Computed values

1. S3W (space group P-421m): PBE+D3(BJ) directionally averaged hole effective mass (harmonic mean) 0.961 mₑ